{"compound": "monoclinic ordered Ga₀.₂Al₀.₈P₀.₂As₀.₈", "space_group": "Cm, No. 8", "system": "Se_As center (site 4 of 4), 1 in every 16 substituted", "method": "r2SCAN meta-GGA", "a [angstrom]": 20.68, "lattice constant b [angstrom]": 3.995, "c-axis lattice parameter [angstrom]": 5.616, "⟨d⟩ from the doped site to its 4 NNs [angstrom]": 2.542, "change in cell volume per atom [%]": -0.148}